DFT results

When KNa2Au3AsP in R3m is calculated with LDA, the volume is 22 Å³ per atom.